When C2H4 adsorbed on Si(111), with one H on each top Si atom (coverage 0.87 per nm², reacted: C2H5 (with H from the surface, on Si)) is calculated with r²SCAN+rVV10 (remark: not checked against measurements; other products may be lower), the reactive adsorption energy from the gas (negative if exothermic) is -1.61 eV.